{"formula": "triclinic Li2InGaSSe3", "sg": "P1, No. 1", "xc": "r²SCAN", "orientationally averaged effective hole mass (harmonic average) [m_e]": 0.562}